Computed values

Q: What does DFT (PBEsol) give for an individual Sb atom on the (0001) surface of Ti (remark: the program warned about an electronic state)?
A: The distance to the nearest Ti atom (at the easiest hop's saddle) is 2.66 Å, the height above the clean surface's outermost atom (at the easiest hop's saddle) is 2.12 Å and the magnitude of its Hirshfeld spin moment (at the easiest hop's saddle) is 0.01 μB.